[r2SCAN] an extra La atom in amorphous Ta3N5, charge +3, mean over cells (remark: a learned potential made the glass): q_Bader(La) at the starting point of migration = 2.05 e, total magnetic moment in the initial state of migration = 0.0 μ_B, La nearest-neighbor distance before migration = 2.39 Å, glass strain energy at the initial minimum of the migration path = 1.76 eV
[r2SCAN] Ta4N5 in I4/m, La migration by the interstitial mechanism: Bader atomic charge of lanthanum in the transition-state configuration = 1.75 e, m_La at the TS = 0 μ_B, defect relaxation volume in the saddle-point configuration = 31.9 Å^3, d_min(La-N) at the TS = 2.24 Å
[r2SCAN] La on Nb's site in amorphous NbN, mean over sites (remark: a learned potential made the glass): Q_B(La) = 1.47 e, volume enclosed by the zero-flux surfaces around La = 17.2 Å^3, La magnetic moment = 0 μ_B, d_min(La–X), X = any neighbouring atom = 2.35 Å
[r2SCAN] VN in P-6m2, La migration by the vacancy mechanism, on V's site, paired with a vacancy of V (remark: a structure wasn't relaxed in its final electronic state): Q_Bader(La), lowest-energy state = 1.52 e, magnetic moment of the lanthanum atom in the minimum-energy configuration = 0.03 μ_B, ground-state relaxation volume = 13.8 Å^3, shortest La-N distance in the lowest-energy state = 2.20 Å, shortest La-V distance in the lowest-energy state = 2.85 Å